Calculated properties

PBEsol predicts that NaHS [I4/m] (-2.4% (001) biaxial strain) has an energy relative to the unstrained cell of 3.548 meV/atom and a mean in-plane stress, positive in tension of -1.528 GPa.
MACE-MPA-0 (machine-learned potential) gives ScAlO3 [P2_1/m] (+1.5% (100) biaxial strain) an energy relative to the unstrained cell of 4.113 meV/atom and a mean in-plane stress, positive in tension of 3.576 GPa.
PBEsol gives Cs2CaCl2I2 [I4/mmm] (+3% uniaxial strain along [100]) an energy relative to the unstrained cell of 3.407 meV/atom and a uniaxial stress, positive in tension of 0.890 GPa.
MACE-MPA-0+D3(BJ) (machine-learned potential) predicts that Mg2CdZnO4 [P4mm] (-3% biaxial strain in the (001) plane) has an energy relative to the unstrained cell of 7.754 meV/atom and a mean in-plane stress, positive in tension of -2.932 GPa.
rVV10 gives Ge5SnS5Te [P3m1] (-2.4% (0001) biaxial strain) an energy relative to the unstrained cell of 4.676 meV/atom and a mean in-plane stress, positive in tension of -1.375 GPa.
MACE-MPA-0+D3(BJ) (machine-learned potential) predicts that CsI2 [C2/m] (+6.75% shear strain between [010] and [100]) has an energy relative to the unstrained cell of 1.480 meV/atom and a shear stress of 0.136 GPa.
PET-OMat-S+D3(BJ) (machine-learned potential) predicts that CuPN2 [I-42d] (ε = -3.6% along [001], all other strain components zero) has an energy relative to the unstrained cell of 12.34 meV/atom and a uniaxial stress, positive in tension of -11.89 GPa.
PET-MAD-S 1.6 (machine-learned potential) predicts that lonsdaleite Si (shear strain of +4.5% between the [1-100] and [0001] directions) has an energy relative to the unstrained cell of 5.917 meV/atom and a shear stress of 2.128 GPa.
PET-MAD-S 1.6 (machine-learned potential) gives w-BN (+1.2% [11-20] uniaxial strain) an energy relative to the unstrained cell of 2.340 meV/atom and a uniaxial stress, positive in tension of 10.40 GPa.
WC gives ZnAlAsS [R3m] (-3.6% biaxial strain in the (0001) plane) an energy relative to the unstrained cell of 27.10 meV/atom and a mean in-plane stress, positive in tension of -5.889 GPa.
BEEF-vdW predicts that wurtzite ZnTe (shear strain of +1.12% between the [0001] and [1-100] directions) has an energy relative to the unstrained cell of 0.208 meV/atom and a shear stress of 0.196 GPa.
PBEsol predicts that In4AsPSb2 [I-4] (+2% [001] uniaxial strain) has an energy relative to the unstrained cell of 1.592 meV/atom and a uniaxial stress, positive in tension of 0.860 GPa.
PBEsol predicts that ZrAuIn [F-43m] (-0.75% (111) biaxial strain) has an energy relative to the unstrained cell of 1.847 meV/atom and a mean in-plane stress, positive in tension of -1.726 GPa.
optB88-vdW gives AlAsSiSe [P3m1] (+1% [11-20] uniaxial strain) an energy relative to the unstrained cell of 0.756 meV/atom and a uniaxial stress, positive in tension of 0.977 GPa.
r2SCAN predicts that Al3P2As [I-4m2] (+1.5% (001) biaxial strain) has an energy relative to the unstrained cell of 3.854 meV/atom and a mean in-plane stress, positive in tension of 1.912 GPa.
SG4 predicts that SnGeO4 [I-4m2] (-2.4% (001) biaxial strain) has an energy relative to the unstrained cell of 11.18 meV/atom and a mean in-plane stress, positive in tension of -5.990 GPa.
PET-OMat-S+D3(BJ) (machine-learned potential) gives SnPtS4 [P-3m1] (+4.5% [1-100] uniaxial strain) an energy relative to the unstrained cell of 15.87 meV/atom and a uniaxial stress, positive in tension of 5.770 GPa.
PBEsol gives Mg5S4Te [I-4m2] (+2.25% biaxial (001) strain at constant perpendicular cell length) an energy relative to the unstrained cell of 8.419 meV/atom and a mean in-plane stress, positive in tension of 2.347 GPa.
PET-OMat-S+D3(BJ) (machine-learned potential) predicts that 3R-WS2 [R3m] (-0.5% [11-20] uniaxial strain) has an energy relative to the unstrained cell of 0.335 meV/atom and a uniaxial stress, positive in tension of -1.180 GPa.
optB88-vdW gives InN [F-43m] (-1.6% biaxial strain in the (001) plane) an energy relative to the unstrained cell of 3.509 meV/atom and a mean in-plane stress, positive in tension of -2.163 GPa.
PBEsol gives SiSn [P6_3mc] (+2% (0001) biaxial strain) an energy relative to the unstrained cell of 9.009 meV/atom and a mean in-plane stress, positive in tension of 2.522 GPa.
r2SCAN predicts that Y2Se3 [C2/m] (-1.5% (001) biaxial strain) has an energy relative to the unstrained cell of 3.933 meV/atom and a mean in-plane stress, positive in tension of -1.485 GPa.
MACE-MPA-0 (machine-learned potential) gives CsAlSeS [Ama2] (-0.5% uniaxial strain along [001]) an energy relative to the unstrained cell of 0.030 meV/atom and a uniaxial stress, positive in tension of -0.050 GPa.
r²SCAN+D3(BJ) gives MoSTe [Cm] (+3% [010] uniaxial strain) an energy relative to the unstrained cell of 8.813 meV/atom and a uniaxial stress, positive in tension of 4.133 GPa.
PET-MAD-S 1.6+D3(BJ) (machine-learned potential) predicts that Cd2HgZn3S6 [P3m1] (-1% (10-10) biaxial strain) has an energy relative to the unstrained cell of 1.379 meV/atom and a mean in-plane stress, positive in tension of -1.006 GPa.
LAK gives TiMnCoSn [F-43m] (+3% biaxial (001) strain at constant perpendicular cell length) an energy relative to the unstrained cell of 31.72 meV/atom and a mean in-plane stress, positive in tension of 11.21 GPa.
MACE-MPA-0 (machine-learned potential) gives chalcopyrite CdSiAs2 [I-42d] (+3% shear strain between [110] and [001]) an energy relative to the unstrained cell of 2.286 meV/atom and a shear stress of 0.982 GPa.
MACE-MPA-0 (machine-learned potential) predicts that Ca2AuGa3 [Cm] (-1.6% [001] uniaxial strain) has an energy relative to the unstrained cell of 1.088 meV/atom and a uniaxial stress, positive in tension of -1.008 GPa.
PBEsol predicts that gamma-TaNO (-1.5% [001] uniaxial strain) has an energy relative to the unstrained cell of 2.658 meV/atom and a uniaxial stress, positive in tension of -4.168 GPa.
CHGNet 0.3.0 (machine-learned potential) gives B2 FeSi (+2% (110) biaxial strain) an energy relative to the unstrained cell of 5.227 meV/atom and a mean in-plane stress, positive in tension of 3.244 GPa.
r2SCAN gives Cd2Sn2AsSb3 [C2] (ε = +3% along [100], all other strain components zero) an energy relative to the unstrained cell of 6.421 meV/atom and a uniaxial stress, positive in tension of 2.023 GPa.
OFR2 predicts that In5P4Sb [Imm2] (-3.6% biaxial strain in the (100) plane, other dimensions held) has an energy relative to the unstrained cell of 36.00 meV/atom and a mean in-plane stress, positive in tension of -6.018 GPa.